Simulation summary

At the HSE06 on r2SCAN+rVV10 geometries level, layered hexagonal AlN alloyed with Ca and Zr (16.7% and 16.7% of the cation sublattice, respectively), flat layers imposed (lattice-matched in plane to wurtzite (0001), biaxially strained by +3%, one SQS supercell (Al32Ca8Zr8N48)) (remark: not checked against measurements) shows a highest filled level relative to the wurtzite film's (aligned at the anions) of 0.40 eV and a lowest empty level relative to the wurtzite film's (aligned at the anions) of -0.50 eV.